Simulation summary

| Crystal | Case | Functional | Remark | Result |
|---|---|---|---|---|
| non-crystalline In-Zn oxide of metal composition In:Zn = 1:3 | H atom (neighbours Zn at 1.55 Å (which has 3 O), Zn at 1.83 Å (4 O), Zn at 2.13 Å (4 O); nearest O at 2.14 and 2.52 Å) at interstitial H (charge -1; as H on metal; nearest metals Zn at 1.5 Å, Zn at 1.8 Å, Zn at 2.1 Å, Zn at 2.7 Å and Zn at 3.1 Å) | LAK on r²SCAN geometries | such values missed their lab check, which had only other elements; a learned potential made the glass; usually not the lowest form at this charge | quadrupole coupling C_Q of ²H 0.075 MHz; field-gradient asymmetry η 0.43 |
| Ge-Ge bond oxidation of Ge(GeH3)2(OH)-GeH3 (germanium cluster model) by peracetic acid with HF in aqueous solution | extra explicit H2O: 3, etchant: 1 M and preassociated, oxidation: multistep | ωB97M-V/C-PCM//B3LYP-D4 | this method missed its lab check | Gibbs energy of the reactant complex relative to the separated reactants (25 °C) 16.3 kJ/mol; Gibbs energy of the intermediate relative to the separated reactants (adduct, 25 °C) 16.9 kJ/mol; Gibbs energy of the product complex relative to the separated reactants (25 °C) -344.3 kJ/mol |